Ti3VO8 [C2/m] / DFT (PBEsol) / highest spin moment of any atom: 0.664 Bohr magnetons
V3InO6 [R3], ferromagnetic (10-10) sheets with alternating magnetization / LDA+U (remark: doubtful: the run may have ended in a false, metastable or unconverged electronic or spin state) / highest spin moment of any atom: 1.882 Bohr magnetons
Sr2VAl3O8 [P2_1] / r2SCAN meta-GGA / highest spin moment of any atom: 1.800 Bohr magnetons
NiO, sheet / HSE03 (remark: doubtful: the cells may be in different spin or electronic states, so their differences needn't come from the stated change) / highest spin moment of any atom: 0.978 Bohr magnetons
cubic SrVO3 [Pm-3m], ferromagnetic configuration / LDA (VWN) (remark: doubtful) / highest spin moment of any atom: 0.000 Bohr magnetons
spinel Co2AlO4 / HSE06 hybrid DFT / highest spin moment of any atom: 2.926 Bohr magnetons
NaLiFe2F6 [Amm2], +0.5% [100] uniaxial strain / PBEsol+U / highest spin moment of any atom: 3.754 Bohr magnetons
Cs2Ni3HfF12 [R-3m] / PBE+U / highest spin moment of any atom: 1.840 Bohr magnetons